Computed values

- amorphous Al2O3 surface at a coverage of 7.2 OH per nm², F atom (bonded to Si; F-Si 1.63 Å) of intact adsorbed SiF4, coverage 0.90 per nm²: r2SCAN ΔSCF on r2SCAN+rVV10 geometries (remark: not checked against measurements; one small patch, and a learned potential made the glass; the surface is metastable, as it has a lower form; a bond of the surface opens) core-level F 1s binding-energy shift (relative to F bonded to Si in gaseous SiF4) -3.33 eV, initial-state part of the F 1s shift (relative to F bonded to Si in gaseous SiF4) -2.22 eV, final-state (screening) part of the F 1s shift (relative to F bonded to Si in gaseous SiF4) -1.11 eV
- transfer of one hydrogen atom from adsorbed AlH(N(CH3)3) to the Al/Rh-terminated RhAl(110) surface (leaving adsorbed Al(N(CH3)3)): harmonic transition-state theory on RPBE//rev-vdW-DF2 log10 of the forward rate constant in s⁻¹ (200 °C) 13.0, log10 of the forward rate constant in s⁻¹ (300 °C) 13.1, log10 of the forward rate constant in s⁻¹ (400 °C) 13.1, log10 of the backward rate constant in s⁻¹ (300 °C, per site at unit coverages) 10.9
- bond scission of adsorbed CCHCHCHCHO that gives CCHCHCHCO* and H* on rhodium (211): RPBE//rev-vdW-DF2 activation barrier from the adsorbed reactant 0.53 eV
- CF2 on H-terminated diamond(100)-(2×1), one H per dimer atom, coverage 0.99 per nm², intact: HSE06-D3//r2SCAN+rVV10 (remark: not checked against measurements) adsorption energy (negative if bound) -0.13 eV
- the gas-phase dissociation Sb(SiH3)3 → Sb(SiH3)2 + SiH3: r2SCAN-D4//ωB97X-D3(BJ) (remark: not checked against measurements) bond dissociation energy at 0 K 2.37 eV
- bare Cu(111) surface, Cl atom (bonded to 3 Cu of the surface) of adsorbed atomic Cl, coverage 1.14 per nm²: PBEsol ΔSCF on r2SCAN+rVV10 geometries core-level Cl 2p3/2 binding energy (from the Fermi level, calibrated to one measured line) 198.41 eV
- gas-phase DEA reaction TiHF2 + e⁻ → TiF2 + H⁻: r2SCAN-D4//ωB97X-D3(BJ) (remark: not checked against measurements) thermochemical threshold energy at 0 K 2.08 eV
- reaction Ru(C2H5)Cp(CO)2* → Ru(C2H5)(CO)2* + (Cp)* on Ru(0001): optB88-vdW//rev-vdW-DF2 (remark: the same calculation in rev-vdW-DF2 missed its lab check; DFT didn't follow the whole path) activation barrier from the adsorbed reactant 0.54 eV, energy of the transition state relative to the gas-phase reactant -2.11 eV
- dipolar dissociation (DD) channel e⁻ + (CF3)2CHOH → [CF3]⁻ + [CF3CHOH]⁺ + e⁻ (gas phase), parent molecule: hexafluoroisopropanol: r2SCAN-D4//ωB97X-D3(BJ) (remark: not checked against measurements) thermochemical threshold energy at 0 K 10.29 eV
- MgO, oxygen divacancy, charge 0, atom: O with 6 Mg at 2.10 to 2.11 Å, 3.0 Å from the defect: PBEsol ΔSCF on r2SCAN geometries (remark: such values missed their lab check) core-level O 1s binding-energy shift (relative to the perfect crystal) -0.10 eV
- NiSi2 (Fm-3m), γ-line for a rigid shift of 1/2[1-10] on the (111) plane, between atomic planes 1.52 Å apart, under 2% compressive biaxial strain in the plane: PBEsol on r2SCAN geometries (remark: not checked against measurements) unstable stacking fault energy (relaxed only along the normal) 1039 mJ/m²
- O vacancy in amorphous In–Ga–O with a cation ratio In:Ga of 3:1, 180-atom sample no. 6: r2SCAN + transition-state theory (remark: a learned potential made the glass; not checked against measurements; corrected for the glass's own relaxation) log10 of the defect's diffusivity in cm²/s (at 300 °C, Fermi level at the conduction band minimum, with trapping at charge 0) -11.6
- gaseous SiMe2(OSiMe3), name: dimethyl(trimethylsiloxo)silicon: binary-encounter-Bethe (BEB) theory on Hartree-Fock orbitals with an ωB97M-V threshold (remark: not checked against measurements) electron-impact ionization rate coefficient (Maxwellian electrons, kT = 2 eV) 7.9e-16 m³/s, electron-impact ionization rate coefficient (Maxwellian electrons, kT = 3 eV) 4.8e-15 m³/s, electron-impact ionization rate coefficient (Maxwellian electrons, kT = 5 eV) 2.8e-14 m³/s, electron-impact ionization rate coefficient (Maxwellian electrons, kT = 10 eV) 1.5e-13 m³/s
- gas-phase reaction Al(CH3CH(CH3)O)(CH3)2 + SiH3OH → Al(OSiH3)(CH3)2 + CH3CH(CH3)OH, second reactant: a molecular model of a lone silanol, in its smallest model; surface modeled: silica: collision theory for hard spheres 5 Å across (remark: not checked against measurements; no saddle was found, and the real rate may be far lower) log10 of an upper bound on the rate constant in cm³ molecule⁻¹ s⁻¹ (100 °C, high-pressure limit) -9.4, log10 of an upper bound on the rate constant in cm³ molecule⁻¹ s⁻¹ (200 °C, high-pressure limit) -9.4, log10 of an upper bound on the rate constant in cm³ molecule⁻¹ s⁻¹ (300 °C, high-pressure limit) -9.3, log10 of an upper bound on the rate constant in cm³ molecule⁻¹ s⁻¹ (400 °C, high-pressure limit) -9.3
- aqueous conversion of [Zn(CH2N5)2(H2O)4] (octahedral, singlet, ligand bound by 2 ring N) to [Zn(CH2N5)2(H2O)3] (trigonal bipyramidal, singlet, ligand bound by 2 ring N), balanced by liquid water; ligand, in any protonation state: 5-aminotetrazolate: r2SCAN-D4/SMD//B3LYP-D4 with no outer waters (remark: not checked against measurements) standard Gibbs energy change at 25 °C -0.6 kJ/mol
- perovskite polymorph of LaScO3, (111) film at -2% biaxial strain, space group P21/c: r2SCAN+rVV10 (remark: not checked against measurements) effective coordination number of Sc 6, largest displacement of Sc from its ideal site 0.00 Å, largest displacement of O from its ideal site 0.57 Å